Within DFT-r2SCAN, HgCuNaSiSSe3 [#1] is found to have an average electron effective mass of 0.15 mₑ.

Within DFT-PBEsol, potassium calcium triiodide [#148] is found to have a volume per atom of 44 Å³ per atom.

Within DFT-HSE06, Cu2CaSeS [#12] is found to have a mean nearest-neighbour (NN) distance of sulfur for a coordination number of 4 of 2.401 Å and a mean nearest-neighbour (NN) distance of selenium for a coordination number of 4 of 2.517 Å.

Within HSE06+D3(BJ), MoRe2S3Se2Te [#8] is found to have a volume per atom of 19 Å³ per atom.

Ti2SiO [#160] was studied in HSE12 (remark: without LO-TO splitting), where its highest optical phonon frequency at Γ equals 526 cm^-1.

barium hexafluoroplumbate(IV) [#148] (+4.5% shear strain between [1-100] and [0001]) was studied in DFT-PBEsol, where its lowest zone-center optical phonon frequency (negative if imaginary) equals 76.76 cm^-1, its average electronic part of the relative permittivity equals 2.781 and its direction-averaged n(0) equals 1.667.

GaRuSr2 [#160] was studied in MS-PBEl, where its density of states N(E) averaged over approximately E_F ± 0.2 eV equals 0.802 states/eV per atom and its mean Fermi speed equals 3.794 10⁵ m/s.

Mo2S3Te [#6] was studied in optB88-vdW, where its average electron effective mass equals 0.69 mₑ.

Within SevenNet-l3i5 (machine-learned potential), Ag2In2SeS3 [C2] (+1.5% biaxial strain in the (001) plane, other dimensions held) (remark: without LO-TO splitting) is found to have a highest optical phonon frequency at Γ of 277 cm^-1.

Within PET-OMat-S (machine-learned potential), PbMn4Ca2Ge3 [#38] (on the lattice of Ba2Mn4PbGe3) (remark: doubtful: it relaxed to a cell whose proportions differ from the given one's by over 8%; without LO-TO splitting) is found to have a highest optical phonon frequency at Γ of 213 cm^-1.

Within DFT-HSE06, Zn3MgSe2Te2 [#156] (at 6 GPa) is found to have a lattice parameter along the a axis of 4.076 Å, a cell parameter along the c axis of 13.64 Å, a ρ_calc of 5.361 g/cc, an average nearest-neighbor distance of 2.478 Å, a min. Mg–1NN distance of 2.631 Å and a longest center-to-vertex distance in the Mg coordination polyhedron of 2.685 Å.

Within PET-OMat-S+D3(BJ) (machine-learned potential), Zr2Hf3S6Se4 [#156] (at 1 GPa) (remark: without LO-TO splitting) is found to have a highest optical phonon frequency at Γ of 344 cm^-1.

Within DFT-r2SCAN, Cs2SiGeH6 [Pm] (on the lattice of Rb2SiGeH6) is found to have a lowest zone-center optical phonon frequency (negative if imaginary) of 36.97 cm^-1, an average electronic part of the relative permittivity of 3.661 and a direction-averaged n(0) of 1.913.

Li2CdSn [F-43m] was studied in DFT-r2SCAN, where its volume per atom equals 19 Å³ per atom.

TiScSi [#129] was studied in DFT (LDA), where its calculated band gap equals 0.0 eV.

Hf2VNbN4 [P3m1] was studied in PBEsol+DMFT, where its calculated band gap equals 0.0 eV.

BiMgPbH [#129] was studied in rSCAN, where its calculated band gap equals 0.0 eV.

CoFeSi4 [#97] was studied in DFT (LDA), where its volume per atom equals 12 Å³ per atom.

ScLa3Se4O4 [#5] was studied in DFT-HSE06 (remark: doubtful: the cell and its end members may not have kept one structure), where its excess enthalpy over a mechanical mixture of Cmce ScSeO and Cmce LaSeO equals 25.45 meV/atom.

Al2NP [Pmn21] was studied in HISS, where its calculated band gap equals 1.5 eV.

TiSe2 [P63mc] (+0.8% biaxial strain in the (0001) plane) was studied in r²SCAN+D3(BJ), where its lattice parameter along the a axis equals 3.560 Å, its cell parameter along the c axis equals 12.27 Å, its ρ_calc equals 5.073 g/cc, its average nearest-neighbor distance equals 2.551 Å, its min. Se–1NN distance equals 2.549 Å and its longest center-to-vertex distance in the Se coordination polyhedron equals 2.555 Å. In the lab, unstrained TiSe2 (hexagonal, P-3m1) shows a density of 5.26 g/cm³.

Ti2Te [P63/mmc] was studied in PET-OMAD-S (machine-learned potential), where its lowest zone-center optical phonon frequency (negative if imaginary) equals 74.25 cm^-1.

Within DFT-PBEsol, AlAgSSe [#24] is found to have a formation energy of -0.7 eV per atom.

Within DFT (LDA), IrRu4MoNb2 [#123] is found to have a density of states N(E) averaged over approximately E_F ± 0.2 eV of 1.034 states/eV per atom.

ZnCu5Se [#123] was studied in HSEsol, where its density of states N(E) averaged over approximately E_F ± 0.2 eV equals 0.232 states/eV per atom.

Within DFT-PBEsol, Si5Se7 [#12] is found to have a Debye temperature from elastic constants of 271.2 K.

SnTiZrS6 [#156] (+1% uniaxial strain along [11-20]) was studied in r²SCAN+D3(BJ), where its lattice parameter along the a axis equals 3.592 Å, its cell parameter along the c axis equals 17.43 Å, its ρ_calc equals 3.814 g/cc, its average nearest-neighbor distance equals 2.514 Å, its min. Zr–1NN distance equals 2.543 Å and its longest center-to-vertex distance in the Zr coordination polyhedron equals 2.551 Å.

L10 MnIr (+2.25% uniaxial strain along [001], other dimensions held) was studied in DFT-HSE06, where its total magnetic moment per atom equals 0.2 μB/atom.

Within r²SCAN+rVV10, CoTeI [#59] (at 2 GPa) is found to have a density of states N(E) averaged over approximately E_F ± 0.2 eV of 0.371 states/eV per atom.

Within DFT-PBEsol, GaIn2P3 [#156] (-2.25% biaxial strain in the (0001) plane, other dimensions held) is found to have an energy relative to the unstrained structure of 13.55 meV/atom and a mean in-plane normal stress in the tension-positive convention of -4.207 GPa.

Within MACE-MPA-0 (machine-learned potential), NaSbTi2O6 [#12] is found to have a volume per atom of 15 Å³ per atom.

CuPt [#129] was studied in HISS+SOC, where its calculated band gap equals 0.0 eV.